r2SCAN predicts that an In atom (bonded to 4 O; 3.66 Å from the defect) at an O vacancy (charge +2; the missing O was bonded to 1 In, 1 Ga and 2 Zn; nearest metals Zn at 2.0 Å, Ga at 2.1 Å, Zn at 2.1 Å, In at 2.9 Å and Zn at 3.1 Å) in low-density a-InGaZnO4 (ρ = 4.75 g/cm³) (remark: such values missed their lab check, which had only other elements; a learned potential made the glass) has a QCC C_Q for In-115 of -378 MHz and a quadrupole asymmetry parameter η of 0.66.